| crystal | symmetry | case | method | result |
|---|---|---|---|---|
| Ba2Zn2Sb2O | P63/mmc, hexagonal | - | r2SCAN+rVV10 | mean Bader charge (Ba) 1.37 e; mean Bader charge (Zn) 0.46 e; mean Bader charge (Sb) -1.15 e; mean Bader charge (O) -1.36 e |
| CsLiZnS2 | I-4m2 | - | r²SCAN | gap slope with pressure 115 meV/GPa; calculated gap slope with log volume -3.79 eV; calculated least direct gap slope with log volume -3.79 eV; hydrostatic bulk modulus 33.1 GPa |
| Cr2TaS6 | C2/m | - | r2SCAN+rVV10 | mean Bader charge (Cr) 1.37 e; mean Bader charge (Ta) 2.16 e; mean Bader charge (S) -0.82 e |
| BaIn(BF4)F2 | P1, triclinic | - | r²SCAN | volume 16 Å³ per atom |
| NaBaEuSi3O9 | P212121 | 151Eu Mössbauer spectrum | r²SCAN | isomer shift against EuF3 (Eu) 1.9 mm/s |
| intermetallic Sr4Ga3Sn | Pmm2, orthorhombic | - | r²SCAN | electrons per atom (filled shells, Sn 5p) 3.6; band centre from the Fermi level (filled shells, Sn 5p) -1.68 eV |
| NaGe | P21/c | - | r²SCAN | volume 25 Å³ per atom |
| La3Fe2Ge2N3 | I4/mmm, tetragonal | - | r²SCAN | states at the Fermi level per eV per atom of its element (La 5d) 0.23; states at the Fermi level per eV per atom of its element (La 4f) 0.035; states at the Fermi level per eV per atom of its element (Fe 3d) 0.62; states at the Fermi level per eV per atom of its element (Ge 4s) 0.019; states at the Fermi level per eV per atom of its element (Ge 4p) 0.23; states at the Fermi level per eV per atom of its element (N 2p) 0.044 |